DFT results

Task: estimate the r2SCAN result for a neutral Li_i center in orthorhombic CdP2 (24-atom cell) (remark: doubtful: the k-points may have missed a band edge, or a crossing of bands).
Answer: calculated largest energy gap near the Fermi level 1.597 eV and calculated E_gap (HOMO-LUMO) 0.000 eV
In experiments on undoped CdP2 (phase not stated), the band gap is 2.02 eV.

Q: What does HSE03 give for a neutral Si vacancy in diamond cubic Si [Fd-3m] (32-atom cell)?
A: The calculated largest energy gap near the Fermi level is 0.210 eV and the calculated E_gap (HOMO-LUMO) is 0.000 eV.
Experimentally, undoped Si (Fd-3m) has a band gap of 1.1 eV (bulk).

Task: estimate the PBE0@PBE result for N substituting for O (next to 1 Al, 1 La and 2 Y) in LaY2AlO6 [R3] (8.33% N) (remark: doubtful).
Answer: calculated largest energy gap near the Fermi level 2.992 eV

Q: What does LDA give for InGaAl2O6 [R3]?
A: The calculated largest energy gap near the Fermi level is 2.916 eV and the calculated E_gap (HOMO-LUMO) is 2.916 eV.

Task: estimate the mBJ result for a neutral Al-on-Sc antisite in ScAl3N4 [Pm-3m] (32-atom cell).
Answer: calculated largest energy gap near the Fermi level 3.517 eV and calculated E_gap (HOMO-LUMO) 3.517 eV

Task: estimate the r2SCAN result for a neutral O vacancy (next to 1 Nb) in KNbO3 [P4mm] (30-atom cell) (remark: doubtful: the moment doesn't fit the electron count, so bands are partly filled on this k-mesh).
Answer: calculated largest energy gap near the Fermi level 2.144 eV and calculated E_gap (HOMO-LUMO) 0.000 eV

Task: estimate the TPSS result for rhombohedral ordered In0.5Al0.5Sb [#160].
Answer: calculated largest energy gap near the Fermi level 0.382 eV and calculated E_gap (HOMO-LUMO) 0.382 eV

Task: estimate the PBEsol result for an Er_Sc center (site 2 of 2) in rhombohedral Sc2InAlO6 [#146] (1 in 8).
Answer: calculated largest energy gap near the Fermi level 1.765 eV and calculated E_gap (HOMO-LUMO) 0.756 eV